{"formula": "TS of Sc–N bond cleavage by OH⁻ in water, for the ScF₂(H₂O)–NHSc(OH)₂(H₂O) cluster model of ScN", "case": "3 further explicit waters, etchant at 1 mol/L, hydrolysis; at this point: Sc-N breaks and H transfer", "xc": "ωB97M-V/SMD//B3LYP-D4", "Sc(central)–N(leaving) Wiberg index": 0.14, "intrinsic atomic orbital (IAO) charge on the Sc center [e]": 1.40, "leaving-nitrogen IAO charge [e]": -1.01}